Crystal; Symmetry; Case; Method; Remark; Result; experiment
Cs2CdPbO4 (cesium cadmium lead oxide); No. 10; -; DFT-PBEsol; -; "m_h* (harmonic average over directions) 1.224 m0; Hill-averaged shear modulus G_H 33.85 GPa; E_VRH 88.93 GPa; maximum phonon frequency at Γ (simulation cell) 446.4 cm^-1; VRH Poisson's ratio 0.314; longitudinal sound velocity v_l (polycrystalline) 4.036 km/s"; -
zinc-blende CdSe; F-43m; -; GLLB-SC; -; m_h* (harmonic average over directions) 0.236 m0; CdSe (P63mc): hole mass = 0.6 m_e
ordered Sr0.5Ca0.5PdO3; No. 38; -; DFT (r2SCAN); -; "m_h* (harmonic average over directions) 2.223 m0; Hill-averaged shear modulus G_H 77.92 GPa; E_VRH 200.3 GPa; energy relative to the composition-weighted average of CaPdO3 and SrPdO3 in their Cmcm forms 6.828 meV/atom; VRH Poisson's ratio 0.285; longitudinal sound velocity v_l (polycrystalline) 6.500 km/s"; -
ordered Cd0.8Zn0.2Se; No. 82; -; PBEsol+D3(BJ); -; m_h* (harmonic average over directions) 0.160 m0; -
Sb2STe2; Pm; -; r2SCAN+D3(BJ); -; m_h* (harmonic average over directions) 0.144 m0; -
CsKMg2As2; P4mm; -; hybrid DFT (HSE06); -; "m_h* (harmonic average over directions) 0.606 m0; Hill-averaged shear modulus G_H 14.60 GPa; E_VRH 35.14 GPa; elastic modulus C11 63.17 GPa; elastic modulus C12 6.65 GPa; elastic modulus C13 10.80 GPa"; -
LaYO4 (lanthanum yttrium oxide); No. 8; -; DFT-PBEsol; -; "m_h* (harmonic average over directions) 1.613 m0; Hill-averaged shear modulus G_H 57.50 GPa; E_VRH 152.0 GPa; VRH Poisson's ratio 0.322; longitudinal sound velocity v_l (polycrystalline) 6.114 km/s"; -
MgCdZnS3 (magnesium cadmium zinc sulfide); No. 44; -; LDA+U; -; m_h* (harmonic average over directions) 0.463 m0; -
ordered MgBr0.5I1.5; No. 6; two-dimensional (2D) nanosheet, layer number N = 1; rVV10; -; m_h* (harmonic average over directions) 0.489 m0; -
ordered HfS0.5Se1.5; No. 31; -; mTASK; -; m_h* (harmonic average over directions) 0.338 m0; -
Zn2HgS3 (zinc mercury sulfide); No. 36; -; DFT (LDA); -; m_h* (harmonic average over directions) 0.256 m0; -
MgAs2O6; No. 162; -; DFT (LDA); doubtful; m_h* (harmonic average over directions) 3.144 m0; -